Computed values

Compound  Symmetry  Functional  Result  lab value
CrLi3O8V4  C2/m  r²SCAN+U  density 4.59 g/cm³; energy above competing phases 10 meV/atom  -
HfNbSn  I4/mmm  r²SCAN+rVV10  density 10.45 g/cm³; energy above competing phases 3 meV/atom; cohesive energy 6.02 eV/atom; states at Fermi level 0.41 per eV per atom  -
silver orthothiophosphate (Ag3PS4)  Pmn21  DFT (r2SCAN)  density 4.67 g/cm³; energy above competing phases -21 meV/atom; cohesive energy 3.23 eV/atom  -
Co4VZn3  P4/mmm  DFT (r2SCAN)  density 8.55 g/cm³; energy above competing phases 69 meV/atom; cohesive energy 3.54 eV/atom; states at Fermi level 0.37 per eV per atom  -
InIr  Pm-3m  DFT (r2SCAN)  density 15.20 g/cm³; energy above competing phases 91 meV/atom; cohesive energy 4.88 eV/atom; states at Fermi level 0.57 per eV per atom  -
NiZnGa  P42/mmc  DFT (r2SCAN)  density 7.28 g/cm³; energy above competing phases 42 meV/atom; cohesive energy 3.28 eV/atom; states at Fermi level 0.37 per eV per atom  -
CuO8W2Yb  P2/c  r²SCAN+U  density 8.32 g/cm³; energy above competing phases -9 meV/atom; states at Fermi level 0.52 per eV per atom  -
Ca3Ni8Pt  R-3m  DFT-PBEsol  density 7.57 g/cm³; energy above competing phases -2 meV/atom; states at Fermi level 0.80 per eV per atom  -
AlIrY  P-62m  DFT (r2SCAN)  density 8.94 g/cm³; energy above competing phases 40 meV/atom; cohesive energy 5.92 eV/atom; states at Fermi level 0.65 per eV per atom  -
rubidium calcium trifluoride (RbCaF3)  Pnma  DFT (r2SCAN)  density 3.47 g/cm³; energy above competing phases -9 meV/atom; cohesive energy 4.80 eV/atom  RbCaF3 (cubic perovskite, Pm-3m): density = 3.429 g/cm³ (298 K, X-ray density)
In2Mg3S6  R3  r²SCAN+rVV10  density 3.07 g/cm³; energy above competing phases 78 meV/atom; cohesive energy 3.87 eV/atom  -
Ge8Ni5Sc9  Immm  DFT (r2SCAN)  density 5.72 g/cm³; energy above competing phases 61 meV/atom; cohesive energy 4.93 eV/atom; states at Fermi level 0.46 per eV per atom  -